Zr4RhGe (100) in I422, #97, 13.1 Å film by DFT-HSE06 => theoretical band gap 0.00 eV